crystal; space group; system; method; remark; workfunction [eV]
Rh2NiGe; Fm-3m; (110) surface, 8.3 Å film; SOGGA; -; 4.9
Zr6Fe7; R-3m; (10-11) surface, 8.5 Å film; r2SCAN; -; 3.5
MgAg8In2 (110); C2/m; 8.1 Å film; PBEsol; -; 4.2
CoPt2 (100); I4/mmm; 5.4 Å film; PBEsol; -; 5.2
Sr2BiF2; -; (101) thin film, about 8 Å thick (on the ordered crystal's own axes), with H for the outermost F; r2SCAN; doubtful; 2.2
TiTa (100); P4/nmm; 8.2 Å film; r2SCAN+SOC; -; 3.5
Sr3Co2O4Cl2 (101); I4/mmm; 7.6 Å film; LDA; -; 4.2
Ti2Pd2AlSb (110); I-42d; 8.5 Å film; r2SCAN; -; 4.1
La3RhNi2Sn3 (10-10); P-62m; 12.8 Å film; HISS; -; 2.7
AlGeP (11-20); P3m1; 5.9 Å film; PBEsol; -; 5.1
Y8Ag2Ga; -; (100) thin film, about 8 Å thick (on the ordered crystal's own axes); PBEsol; -; 3.3
HfCrS2Te2; P2/m; sheet, 2 layers; LDA; -; 5.5
Ti2Al; -; (010) thin film, about 9 Å thick; r2SCAN; -; 4.4
Ag2PdSn; P-6m2; (11-20) surface, 6.0 Å film; PBEsol; -; 4.4
CaRhSb2; P4/nmm; (100) surface, 8.6 Å film; v2-sregTM; -; 4.0
Ta2WO6 (001); P4_2/mnm; 16.9 Å film; PBEsol; -; 3.5